DFT results

monoclinic Ge4SSe3 in Pm, ε_biax = -2.4% in the (001) plane by rev-vdW-DF2 (remark: doubtful: the gap is so narrow that the bands may be inverted) -> hole effective mass (harmonic mean over directions) 0.270 m₀